- Zr3Co2NiAl3 [P-62m]: r2SCAN meta-GGA electric field gradient Vzz at Zr 4.92 ×10²¹ V/m², zirconium electric field gradient (EFG) asymmetry parameter 0.64, abs(CQ) for Zr 20.9 MHz, highest nuclear quadrupole resonance frequency of zirconium 5.87 MHz, electric field gradient Vzz at Co 10.3 ×10²¹ V/m², cobalt electric field gradient (EFG) asymmetry parameter 0.00
- Ca5Ge2P [No. 140]: r2SCAN meta-GGA average Ca Bader charge 1.31 e, average Ge Bader charge -1.95 e, average P Bader charge -2.24 e
- CsYVBr6 [No. 149]: r2SCAN+U+rVV10 shifted to the HSE06 gap ordinary refractive index at 589 nm 1.77, index of refraction for c-polarized light (589 nm) 1.76
- Sc2Rh5AgB2 [No. 127]: r2SCAN meta-GGA heat of formation -0.71 eV per atom
- K3Sb(NO3)3F3 [Cmc21]: r2SCAN meta-GGA average K Bader charge 0.91 e, average Sb Bader charge 2.17 e, average N Bader charge 0.89 e, average O Bader charge -0.59 e, average F Bader charge -0.76 e
- ScTi2Fe9 [No. 166]: r2SCAN meta-GGA Sc atomic magnetic moment μ(Sc) -0.50 Bohr magnetons, Ti atomic magnetic moment μ(Ti) -1.24 Bohr magnetons
- CaCd2F6 [No. 136]: r2SCAN meta-GGA heat of formation -3.02 eV per atom
- RbEu2Cl6 [P-31m]: r2SCAN+U mean atomic spin moment of europium including its induced spin density 6.48 Bohr magnetons